When Sn13C (I-4m2, tetragonal) is calculated with PET-OMat-S (machine-learned potential), the softest optical mode frequency at q = 0 (negative if unstable) is 27.37 cm⁻¹.